Computed values

layered hexagonal ScN by PBE → formation energy -1.84 eV per atom [experimental value: ScN (Fm-3m): formation enthalpy = -285 kJ/mol (298 K)]
rhombohedral CdSnPSb (space group R3m) by PET-OMAD-S (machine-learned potential) → formation energy 0.11 eV per atom